According to DFT-r2SCAN, Ag<sub>3</sub>BFe<sub>2</sub> [No. 11] has a mean atomic volume of 13 Å^3/atom.
According to DFT-PBEsol, AlRu<sub>4</sub>Si<sub>3</sub> [No. 229] has a mean atomic volume of 12 Å^3/atom.